Co5O8 in F-43m, no. 216; r2SCAN meta-GGA; net spin moment 0.4 Bohr magnetons per atom
Zn2GeSiN4 in P21, no. 4; r2SCAN meta-GGA; net spin moment 0.0 Bohr magnetons per atom
Mn10LiO20 in C2/c, no. 15; r2SCAN+U; net spin moment 1.0 Bohr magnetons per atom
MgCaF4 in Cmc21, no. 36; r2SCAN meta-GGA; net spin moment 0.0 Bohr magnetons per atom
Mn2YO5 in Pbam, no. 55; r2SCAN+U; net spin moment 0.0 Bohr magnetons per atom
RuMg6O8 in Fm-3m, no. 225; r2SCAN meta-GGA; net spin moment 0.0 Bohr magnetons per atom
Rh2Sm2Li in Immm, no. 71; r2SCAN meta-GGA (remark: 4f moments left out); net spin moment 0.0 Bohr magnetons per atom
VNiO3 in P-1, no. 2; r2SCAN+U; net spin moment 0.0 Bohr magnetons per atom
LiV(PO4)(OH) in P-1; r2SCAN+U+rVV10; net spin moment 0.2 Bohr magnetons per atom
AgSmF4 in P-6, no. 174; r2SCAN meta-GGA (remark: 4f moments left out); net spin moment 0.0 Bohr magnetons per atom
chondrodite (Mg5Si2O8F2); r2SCAN+rVV10; net spin moment 0.0 Bohr magnetons per atom
GaNb4C2 in P63/mmc, no. 194; r2SCAN meta-GGA; net spin moment 0.0 Bohr magnetons per atom
iron digermanide (FeGe2) in I4/mcm, no. 140; r2SCAN meta-GGA; net spin moment 0.0 Bohr magnetons per atom
V3HfO9 in C2, no. 5; r2SCAN+U (remark: the magnetic order is undecided); net spin moment 0.1 Bohr magnetons per atom
CrP2O7 in P21, no. 4; HSE06 hybrid DFT; net spin moment 0.2 Bohr magnetons per atom
CaCdTe2 in I-42d; r2SCAN+rVV10; net spin moment 0.0 Bohr magnetons per atom
diarsenic pentaselenide (As2Se5) in Fdd2, no. 43; r2SCAN meta-GGA; net spin moment 0.0 Bohr magnetons per atom
Zn2GeSiP4 in I-4, no. 82; r2SCAN meta-GGA; net spin moment 0.0 Bohr magnetons per atom
silver fluorophosphate (Ag2PO3F) in C2/c, no. 15; r2SCAN meta-GGA; net spin moment 0.0 Bohr magnetons per atom
hexagonal caesium magnesium chloride; r2SCAN meta-GGA; net spin moment 0.0 Bohr magnetons per atom
Cu4KSb2 in R-3m, no. 166; r2SCAN meta-GGA; net spin moment 0.0 Bohr magnetons per atom
lithium magnesium germanate (Li2MgGeO4) in Pmn21, no. 31; r2SCAN meta-GGA; net spin moment 0.0 Bohr magnetons per atom
RuSi2 in Cmce, no. 64; r2SCAN meta-GGA; net spin moment 0.0 Bohr magnetons per atom
NbLaSi in P4/nmm, no. 129; r2SCAN meta-GGA; net spin moment 0.0 Bohr magnetons per atom
Fe4CaB4 in P42/n, no. 86; r2SCAN meta-GGA; net spin moment 0.0 Bohr magnetons per atom
FeCuLa2O6 in R-3, no. 148; HSEsol; net spin moment 0.3 Bohr magnetons per atom
NbNiSr2O6 in I4/m, no. 87; r2SCAN meta-GGA (remark: the magnetic order is undecided); net spin moment 0.0 Bohr magnetons per atom
OsCa2H6 in Fm-3m, no. 225; r2SCAN meta-GGA; net spin moment 0.0 Bohr magnetons per atom
Al12Pt7Sr2 in P-6, no. 174; r2SCAN meta-GGA; net spin moment 0.0 Bohr magnetons per atom
InLa2Ge2 in P4/mbm, no. 127; r2SCAN meta-GGA; net spin moment 0.0 Bohr magnetons per atom
Mn3Fe2Si3 in P63/mcm; r2SCAN meta-GGA; net spin moment 1.6 Bohr magnetons per atom
OsNd2Si2 in C2/m, no. 12; r2SCAN+rVV10 (remark: 4f moments left out; the magnetic order is undecided); net spin moment 0.1 Bohr magnetons per atom